{"compound": "FeMo4Cr5", "space_group": "P4/mmm, #123", "method": "r²SCAN", "remark": "doubtful", "total magnetic moment per atom [Bohr magnetons per atom]": 0.4}
{"compound": "Zr5N4", "space_group": "R-3m, #166", "system": "under an applied pressure of 5 GPa", "method": "r²SCAN", "dilatation ΔV/V [%]": -2.207}
{"compound": "β-O", "space_group": "R-3m, #166", "system": "biaxial ε_∥ = +2%, (0001) plane", "method": "HSE06+D3", "conduction-band effective mass [mₑ]": 2.70}
{"compound": "AgRbSiCl6", "space_group": "P312, #149", "system": "under an applied pressure of 4 GPa", "method": "HSE06", "atomic volume [Å³ per atom]": 25}